Computed values

formula & symmetry & method & volume [Å³ per atom] \\
\hline
Ba5AgZn4 & P4/mmm & DFT (LDA) & 30 \\